DFT results

amorphous InGaZnO<sub>4</sub> generated with a cooling rate of 270 K/ps, O atom (bonded to 1 Ga and 2 Zn; 3.60 Å from the defect) at interstitial H (charge +1; as a hydroxyl; nearest metals Ga at 2.5 Å, Ga at 2.6 Å, Ga at 2.7 Å, In at 2.8 Å and Zn at 2.8 Å) | DFT (r2SCAN) (remark: not checked against measurements; a learned potential made the glass; without the cell's charged background, about 0.2 eV higher per unit of positive charge; with the core hole its sign may differ) | initial-state chemical shift of the O 1s binding energy from its mean in the defect-free film 0.09 eV | initial-state ΔBE(O 1s) vs. the same atom without the defect 0.07 eV